Simulation summary

HSE06@PBE predicts that the beta-SiC (110) surface (7.7-Å-thick slab passivated with hydrogen) has a CBM depth below vacuum of 2.67 eV. PBE+D3(BJ) predicts that Nb2S3Te (space group #31) has a formation enthalpy of -0.99 eV atom⁻¹. When GaP (F-43m) is measured, the ionisation energy is 5.86 eV. revPBE predicts that the wurtzite GaP (11-20) surface (space group #186) (7.8 Å thick film) has an ionization energy of 5.52 eV. PBE predicts that the (110) surface of TiTaRu2 (space group Fm-3m) (6.6 Å film) (remark: doubtful: it includes the strain energy of another functional's geometry) has a surface energy per unit area of 2.30 J/m². GFN1-xTB (tight binding) gives GaAl2As3 (gallium aluminum arsenide) (space group #44) a shear modulus (VRH average) of 28.65 GPa and a polycrystalline Young's modulus (Hill) of 74.61 GPa. r2SCAN gives Si substituting for Ga in Ag3Ga (space group Pm-3m) (1 in 8) (remark: doubtful) a density of states within about 0.4 eV of the Fermi energy of 0.334 states/eV per atom. r2SCAN predicts that Mg3Sn2PbS3Se3 (space group #8) has a harmonic mean of the directional hole effective masses of 0.306 m_e. PBEsol gives the rock-salt SrS (001) surface (space group #225) (14.8 Å thick film) (remark: doubtful: it includes the strain energy of another functional's geometry) a surface energy per unit area of 0.43 J/m². PBEsol gives the (10-10) surface plane of Rh-Pt compound RhPt (space group #166) (5.5 Å thick film) a surface energy per unit area of 2.40 J/m². r²SCAN+rVV10 predicts that the neutral V_W defect (site 2 of 2) in NbW2MoSe8 (niobium tungsten molybdenum selenide) (space group #25) (cell size N_atoms = 24) has a density of states within about 0.4 eV of the Fermi energy of 0.588 states/eV per atom. LDA predicts that the (100) surface plane of Ba-Ca compound Ba2Ca5 (space group #12) (6.6 Å thick film) has an E_vac − EF of 1.46 eV. r²SCAN+rVV10 predicts that the Ge_Sb defect in TlSbO2 (space group #99) (biaxially strained by -2.25% in the ordered crystal's own (001) plane, 1 out of 8) (remark: doubtful) has a net μ_spin per cell of 0.415 Bohr magnetons and a maximum atom-resolved spin moment of 0.099 Bohr magnetons. r²SCAN+rVV10 gives a two-dimensional crystal of GePtS2Se2 (space group #10) (N = 2 layers) an ionization energy of 6.00 eV. PBE gives the neutral V_Zn defect in cubic Laves phase HfZn2 (24-atom host supercell, Hf-rich regime) a defect formation enthalpy ΔHf of 1.37 eV. Experimentally, undoped CuCl (F-43m) has a band gap of 3.31 eV. GFN1-xTB (tight binding) gives the S_Cl defect in zinc-blende CuCl (sublattice concentration 1/16) a theoretical widest gap in the density of states around EF of 1.619 eV and a theoretical electronic gap between occupied and empty levels of 0.000 eV. r2SCAN gives the In_Mg defect in SrMg2As2 (strontium magnesium arsenide) (space group #164) (ε_biaxial = -3%, strain plane (0001) in the ordered-cell basis, In doping level 25%) a maximum atom-resolved spin moment of 0.123 Bohr magnetons. PW91 gives BaCaSn2O6 (barium calcium tin oxide) (space group #225) a bulk modulus K of 145 GPa. B3LYP predicts that BiSbN2F2 (space group C2/c) has a theoretical direct band gap of 3.361 eV. PBEsol predicts that the neutral Sn_Si defect (site 7 of 7) in SnSi7C6Ge2 (space group #6) (32-atom supercell, elemental reference states) has a defect formation enthalpy ΔHf of 2.31 eV. r2SCAN predicts that the (010) surface plane of BaN2 (barium nitride) (space group #15) (6.5 Å thick film) has an E_vac − EF of 1.76 eV. PBEsol predicts that the Ta-Mo compound TaMo3 (space group #225) has a ρ of 12.30 g cm⁻³, a mean nearest-neighbour distance of 2.739 Å, a cell length a of 6.325 Å, a Mo–neighbour distance averaged over the 8 closest atoms of 2.739 Å and a Ta–neighbour distance averaged over the 8 closest atoms of 2.739 Å. rev-vdW-DF2 predicts that a sheet of GeBi2Te4 (space group R3m) (1 layer) has a mean nearest-neighbour distance of 3.029 Å, a height difference Δz between the highest and lowest atoms of 11.30 Å and a cell length a of 4.309 Å. PBEsol gives the P_C defect in diamond (C) (sublattice concentration 1/54) (remark: doubtful) a net μ_spin per cell of 0.001 Bohr magnetons and a maximum atom-resolved spin moment of 0.000 Bohr magnetons. PBEsol gives the neutral V_Mn defect in a sheet of H2MnO2 (cell size N_atoms = 35) (remark: not the ground state) a height difference Δz between the highest and lowest atoms of 4.162 Å, an average outward movement of the atoms coordinating the defect site of 0.134 Å and a maximum atomic displacement in the host lattice of 1.258 Å. PBE+D3(BJ) gives the (110) surface plane of Li-Ag-Cd compound LiAg2Cd (space group #225) (9.1 Å thick film) (remark: doubtful: it includes the strain energy of another functional's geometry) a surface energy per unit area of 1.19 J/m². PBEsol predicts that a two-dimensional crystal of WMoSTe3 (space group #26) (N = 2 layers) has a theoretical direct band gap of 0.740 eV. r2SCAN gives SnCSi6 (space group #6) a mean atomic volume of 18.9 Å³/atom. rSCAN gives the (11-20) surface of SnGe2SeTe2 (space group P3m1) (8.4 Å film) a CBM depth below vacuum of 4.07 eV. PBEsol gives a (001)-oriented film of VB (vanadium boride) (roughly 9 Å in thickness, outermost V sites occupied by Ta) an E_vac − EF of 3.95 eV. RPBE+D3 predicts that the Se_S defect in CdAl2S4 (cadmium aluminum sulfide) (space group #141) (sublattice concentration 1/16) (remark: doubtful: it includes the strain energy of another functional's geometry) has an energy of substitution of 0.56 eV. PBEsol gives the (010) surface of M'-YTaO4 (space group P2/c) (10.8 Å film) a CBM depth below vacuum of 3.49 eV. PBE predicts that the (0001) surface plane of Ba-Pb compound BaPb3 (space group #166) (22.9 Å thick film) (remark: doubtful: it includes the strain energy of another functional's geometry) has a surface energy per unit area of 0.41 J/m².